Calculated properties

Task: estimate the DFT-r2SCAN result for LiTa3O8 in C2/c, No. 15.
Answer: density 8.18 g/cm³, energy above competing phases -10 meV/atom and cohesive energy 7.05 eV/atom

Q: What does DFT-r2SCAN give for the (100) surface of MgZrOsSn in F-43m?
A: The work function is 3.39 eV.

Task: estimate the r²SCAN+rVV10 result for Sr2Ag4Nb3O10 in P-42m, No. 111.
Answer: volume 14.6 Å³ per atom

Task: estimate the r²SCAN with independent particles and HSE06's gap, at 589 nm result for CaNb2O4 in Pbcm, No. 57.
Answer: birefringence at 589 nm, if that lies below the direct gap 1.278 and refractive index at 589 nm, if that lies below the direct gap 3.09

Task: estimate the r²SCAN+rVV10 result for ScGeS3 in P-31m, No. 162.
Answer: volume 22.0 Å³ per atom

Task: estimate the r²SCAN+rVV10 result for a (0001) slab of InGeSe in R-3m, No. 166.
Answer: ionization potential 5.73 eV

Task: estimate the r²SCAN+U result for MoF4 in Fdd2, No. 43.
Answer: volume 14.2 Å³ per atom

Q: What does phonons at Γ and the response to a field (r²SCAN) give for RbCu2TaTe4 in Pma2, No. 28 (temperature: 300, bands: hse06, carriers: electrons, doping: 19)?
A: The static permittivity, as AMSET was given it is 7.3 and the polar phonon's effective energy is 10 meV.

Q: What does anisotropic Eliashberg theory in r²SCAN give for HfTa2Nb5 in P4/mmm, No. 123?
A: The superconducting temperature by anisotropic Eliashberg theory in r2SCAN is 19.2 K.

Q: What does r²SCAN+rVV10 give for Sr3PbTe4 in R-3m, No. 166?
A: The shear modulus is 23 GPa and the Young's modulus is 58 GPa.

Task: estimate the DFT-r2SCAN result for Li3AuZnGaAs3 in C2221, No. 20.
Answer: density 6.01 g/cm³, energy above competing phases 48 meV/atom and cohesive energy 2.89 eV/atom

Task: estimate the DFT-HSE06 result for BiSbTe4 in Cm, No. 8.
Answer: theoretical band gap 0.61 eV

Q: What does DFT-PBEsol give for Th5As4Se in I4/m, No. 87?
A: The energy of formation is -1.44 eV per atom.

Task: estimate the G0W0@r²SCAN (with r²SCAN's spin-orbit coupling added) result for AgScS2 in P-3m1, No. 164.
Answer: theoretical least direct gap by G0W0 with spin-orbit coupling 2.37 eV and theoretical excess of the least direct gap over the band gap by G0W0 with spin-orbit coupling 0.32 eV

Q: What does DFT-HSE06 give for ScVO4 in P2/c (wavelength: 193)?
A: The refractive index at 193 nm on HSE06's bands is 2.44 and the birefringence at 193 nm on HSE06's bands is 0.301.

Q: What does r²SCAN+rVV10 give for PbSb2 in P4/nmm, No. 129?
A: The mean ε2 of the transitions between bands from 800 to 2500 nm is 99.7, the mean absorption of a small sphere in water from 700 to 1350 nm is 1.0 μm² per μm³ and the mean absorption of a small sphere in water from 400 to 700 nm is 6.3 μm² per μm³.

Q: What does DFT-r2SCAN give for Mo2AlGe3 in C2, No. 5?
A: The bulk modulus is 170 GPa.

Task: estimate the DFT-r2SCAN result for a (1 0 0) slab of InGa2SnO6 in Pnnm, No. 58.
Answer: surface energy 0.44 J/m²

Task: estimate the DFT-PBEsol result for La2Cu3Si5 in P4mm, No. 99.
Answer: shear modulus 64 GPa and Young's modulus 161 GPa

Q: What does DFT-r2SCAN give for SrAg2TiS4 in I-42m, No. 121?
A: The energy of formation is -1.20 eV per atom.

Task: estimate the DFT-r2SCAN result for MnOs3 in P63/mmc, No. 194.
Answer: energy of formation 0.04 eV per atom

Q: What does DFT-PBEsol give for CaBeGe in P63/mmc, No. 194?
A: The shear modulus is 53 GPa and the Young's modulus is 124 GPa.

Q: What does HSE06+D3 give for CuTeCl5 in C2, No. 5?
A: The theoretical band gap is 1.68 eV.

Q: What does DFT-PBEsol give for Ba4GaAl5MoO16 in I-4m2, No. 119?
A: The net moment is 0.00 μB per atom.